subsurface interstitial Si beneath the ferromagnetic Ni(100) surface, 1.8 Si atoms/nm², most stable site 2.15 to 4.3 Å deep / rev-vdW-DF2 (remark: metastable, as a structure with a displaced host atom lies over 1 eV lower) / height of Si relative to the top atomic plane of the clean surface -3.89 Å / minimum Si–Ni interatomic distance 2.02 Å / Si Bader charge 1.24 e / change in the total magnetic moment of the slab -2.6 Bohr magnetons